{"formula": "Cu (111), bare", "case": "reaction Si2Cl6 → Si(SiCl3)Cl2* + Cl* at a full inhibitor layer of aniline (bound by aniline → C6H6N* + ½ H2; 5.4 per nm²), less one molecule per cell,, 1.48 nm² cell, gas at 10 Pa", "xc": "transition-state theory on r²SCAN+rVV10", "remark": "not checked against measurements; the product can fall back, so it assumes a further step that takes 1 s; with estimated vibrations", "base-10 logarithm of the per-site net rate in s⁻¹ at 250 °C, assuming no competing reactions": -14.9, "base-10 logarithm of the per-site net rate in s⁻¹ at 400 °C, assuming no competing reactions": -11.6, "base-10 logarithm of the per-site net rate in s⁻¹ at 550 °C, assuming no competing reactions": -10.1}
{"formula": "clean TiN (100) facet", "case": "reaction SiH3(NSi2H6) → SiH2(NSi2H6)* + H*, 1.16 nm² cell, gas at 10 Pa", "xc": "transition-state theory on r²SCAN+rVV10", "remark": "this method missed its lab check on sticking probabilities; assumes that the H is carried off", "base-10 logarithm of the per-site net rate in s⁻¹ at 150 °C, assuming no competing reactions": 2.0, "base-10 logarithm of the per-site net rate in s⁻¹ at 450 °C, assuming no competing reactions": 3.0}
{"formula": "hydroxylated monoclinic HfO2(-111), with 2.3 terminal OH and 2.3 bridging OH per nm²", "case": "reaction O-H* + Ru(EtCp)2 → O-Ru(EtCp)* + EtCpH (Ru(EtCp)2 = bis(ethylcyclopentadienyl)ruthenium) at a full inhibitor layer of (dimethylamino)trimethylsilane (bound by SiMe3(NMe2) + H* → SiC3H9* + C2H7N; 3.1 per nm²), less one molecule per cell,, 1.31 nm² cell, gas at 10 Pa", "xc": "transition-state theory on r²SCAN+rVV10", "remark": "not checked against measurements; the reference layer relaxed to a lower form; with estimated vibrations", "base-10 logarithm of the per-site net rate in s⁻¹ at 150 °C, assuming no competing reactions": -21.2, "base-10 logarithm of the per-site net rate in s⁻¹ at 250 °C, assuming no competing reactions": -17.4, "base-10 logarithm of the per-site net rate in s⁻¹ at 350 °C, assuming no competing reactions": -14.8}
{"formula": "W (110), bare", "case": "reaction [C4H11O3P]* + Mo(cht)(CO)3 → [C4H11O3P]Mo(cht)(CO)2* + CO (Mo(cht)(CO)3 = tricarbonyl(cycloheptatriene)molybdenum) at a full inhibitor layer of butylphosphonic acid (bound by BuPO3H2 → PC4H10O3* + ½ H2; 5.4 per nm²), 1.48 nm² cell, gas at 10 Pa", "xc": "transition-state theory on r²SCAN+rVV10", "remark": "not checked against measurements; from a constrained structure, not a true saddle; the final products' energy is unknown; with estimated vibrations", "base-10 logarithm of the per-site net rate in s⁻¹ at 150 °C, assuming no competing reactions": -69.0, "base-10 logarithm of the per-site net rate in s⁻¹ at 250 °C, assuming no competing reactions": -56.7, "base-10 logarithm of the per-site net rate in s⁻¹ at 350 °C, assuming no competing reactions": -48.3}